Task: estimate the r2SCAN+U result for spinel Ni₂GeO₄.
Answer: formation energy -1.59 eV per atom